formula; space group; theory; remark; net magnetization [Bohr magnetons per atom]; experimental value
CoAsO4; I41md, tetragonal; r2SCAN+U; -; 0.00; -
SmBiNb2O8; C2; r2SCAN; 4f moments left out; 0.00; -
SrCaI2F2; P4mm, tetragonal; r2SCAN+rVV10; -; 0.00; -
NaSrBiI2; I4/mmm; r2SCAN+rVV10; -; 0.00; -
Y2PdAg2; I4/mmm; r2SCAN; -; 0.00; -
Lu3H; R3m, rhombohedral; PBE; -; 0.17; -
AlB2-type niobium diboride; P6/mmm, hexagonal; r2SCAN+rVV10; -; 0.00; -
dhcp FeH; P63/mmc; r2SCAN; -; 1.29; FeH (ε' (double hcp), P63/mmc): saturation moment per atom = 1.1 μB (0 K, approximate, x about 1)